r2SCAN shifted to the HSE06 gap predicts that Ag<sub>4</sub>TeO<sub>5</sub> in C2/c, No. 15 has a calculated onset above band gap of 0.18 eV, an onset of direct absorption at 10 per μm of 2.77 eV, a direct absorption at 589 nm of 6.1 per μm and an efficiency of an ideal solar cell 0.5 μm thick by direct absorption of 26.1 %.
r2SCAN+rVV10 shifted to the HSE06 gap gives PbYbBr<sub>4</sub> in P2/m, No. 10 a calculated onset above band gap of 0.11 eV, an onset of direct absorption at 10 per μm of 2.97 eV, a direct absorption at 589 nm of 0.00 per μm and an efficiency of an ideal solar cell 0.5 μm thick by direct absorption of 14.8 %.
r2SCAN+rVV10 shifted to the HSE06 gap gives CsAgYCl<sub>6</sub> in C2, No. 5 a calculated onset above band gap of 0.10 eV, an onset of direct absorption at 10 per μm of 2.58 eV, a direct absorption at 589 nm of 0.17 per μm and an efficiency of an ideal solar cell 0.5 μm thick by direct absorption of 13.0 %.
r2SCAN shifted to the HSE06 gap predicts that RaLa<sub>2</sub>CoS<sub>5</sub> in I4/mcm, No. 140 has a calculated onset above band gap of 0.18 eV, an onset of direct absorption at 10 per μm of 2.75 eV, a direct absorption at 589 nm of 0.00 per μm and an efficiency of an ideal solar cell 0.5 μm thick by direct absorption of 8.6 %.
r2SCAN+rVV10 shifted to the HSE06 gap predicts that Cs2Ac2PaSe6 in C2/m has a calculated onset above band gap of 0.03 eV, an onset of direct absorption at 10 per μm of 4.45 eV, a direct absorption at 589 nm of 0.00 per μm and an efficiency of an ideal solar cell 0.5 μm thick by direct absorption of 9.5 %.
r2SCAN+rVV10 shifted to the HSE06 gap predicts that GaTe in R3m, No. 160 has a calculated onset above band gap of 0.99 eV, an onset of direct absorption at 10 per μm of 2.89 eV, a direct absorption at 589 nm of 1.1 per μm and an efficiency of an ideal solar cell 0.5 μm thick by direct absorption of 12.4 %.
r2SCAN shifted to the HSE06 gap gives SrRh2O6 in P-31m a calculated onset above band gap of 0.05 eV, an onset of direct absorption at 10 per μm of 1.15 eV, a direct absorption at 589 nm of 53 per μm and an efficiency of an ideal solar cell 0.5 μm thick by direct absorption of 31.3 %.
r2SCAN+rVV10 shifted to the HSE06 gap predicts that Cs<sub>2</sub>PaS<sub>3</sub> in C2/m, No. 12 has a calculated onset above band gap of 0.33 eV, an onset of direct absorption at 10 per μm of 4.64 eV, a direct absorption at 589 nm of 0.00 per μm and an efficiency of an ideal solar cell 0.5 μm thick by direct absorption of 7.8 %.
r2SCAN+U+rVV10 shifted to the HSE06 gap gives Mo<sub>3</sub>N<sub>2</sub>Cl<sub>11</sub> in Pca2<sub>1</sub>, No. 29 a calculated onset above band gap of 0.61 eV, an onset of direct absorption at 10 per μm of 2.65 eV, a direct absorption at 589 nm of 1.6 per μm and an efficiency of an ideal solar cell 0.5 μm thick by direct absorption of 17.2 %.
r2SCAN+U shifted to the HSE06 gap gives CaMgCrO<sub>4</sub>F in C2/c, No. 15 a calculated onset above band gap of 0.11 eV, an onset of direct absorption at 10 per μm of 4.71 eV, a direct absorption at 589 nm of 0.00 per μm and an efficiency of an ideal solar cell 0.5 μm thick by direct absorption of 4.4 %.
r2SCAN+rVV10 shifted to the HSE06 gap predicts that NaBiTe<sub>2</sub> in R-3m, No. 166 has a calculated onset above band gap of 0.35 eV, an onset of direct absorption at 10 per μm of 2.06 eV, a direct absorption at 589 nm of 12 per μm and an efficiency of an ideal solar cell 0.5 μm thick by direct absorption of 19.4 %.
r2SCAN+rVV10 shifted to the HSE06 gap gives GeBi<sub>2</sub>Po<sub>4</sub> in R-3m, No. 166 a calculated onset above band gap of 0.30 eV, an onset of direct absorption at 10 per μm of 0.88 eV, a direct absorption at 589 nm of 150 per μm and an efficiency of an ideal solar cell 0.5 μm thick by direct absorption of 3.8 %.
r2SCAN+rVV10 shifted to the HSE06 gap gives K<sub>3</sub>La<sub>3</sub>CeS<sub>8</sub> in R-3m, No. 166 a calculated onset above band gap of 0.18 eV, an onset of direct absorption at 10 per μm of 2.98 eV, a direct absorption at 589 nm of 0.00 per μm and an efficiency of an ideal solar cell 0.5 μm thick by direct absorption of 6.2 %.
r2SCAN+rVV10 shifted to the HSE06 gap gives CuAmCl6 in C2/m a calculated onset above band gap of 0.60 eV, an onset of direct absorption at 10 per μm of 2.10 eV and an efficiency of an ideal solar cell 0.5 μm thick by direct absorption of 17.9 %.
r2SCAN+U shifted to the HSE06 gap predicts that MgMn<sub>4</sub>O<sub>8</sub> in Pm, No. 6 has a calculated onset above band gap of 0.16 eV, an onset of direct absorption at 10 per μm of 2.91 eV, a direct absorption at 589 nm of 0.00 per μm and an efficiency of an ideal solar cell 0.5 μm thick by direct absorption of 7.8 %.
r2SCAN shifted to the HSE06 gap gives skutterudite Co<sub>2</sub>Ge<sub>3</sub>S<sub>3</sub> a calculated onset above band gap of 0.27 eV, an onset of direct absorption at 10 per μm of 2.27 eV, a direct absorption at 589 nm of 6.0 per μm and an efficiency of an ideal solar cell 0.5 μm thick by direct absorption of 24.7 %.